According to optB88-vdW, tetragonal Mn2WVTa4 (P4/mmm) (SL with (m, n) = (2, 2)) has a density of electronic states g(E) within roughly 0.4 eV on either side of the Fermi level of 0.759 states/eV per atom.
At the DFT-LDA level, tetragonal Cd2ZnNb (P4/mmm) shows a density of electronic states g(E) within roughly 0.4 eV on either side of the Fermi level of 0.442 states/eV per atom.
At the DFT-LDA level, tetragonal MnCaAsH (P4/nmm) shows a density of electronic states g(E) within roughly 0.4 eV on either side of the Fermi level of 0.425 states/eV per atom, a spin polarization near the Fermi level of -27.10 % and a largest local magnetic moment (spin contribution) of 1.665 μB.
At the GGA-PBEsol level, tetragonal ordered Hf0.5Zr0.5SiSe4 (I-4) shows a density of electronic states g(E) within roughly 0.4 eV on either side of the Fermi level of 0.186 states/eV per atom.